DFT results

| Crystal | Space group | Functional | Theoretical bandgap [eV] |
|---|---|---|---|
| cesium metazirconate | #63 | hybrid DFT (HSE06) | 5.4 |
| Ba3Ga3TaSi2O14 | P321 | hybrid DFT (HSE06) | 5.6 |
| SrLa2O4 | #227 | G0W0 with spin-orbit coupling | 5.5 |
| ZnCoF6 | #148 | hybrid DFT (HSE06) | 2.4 |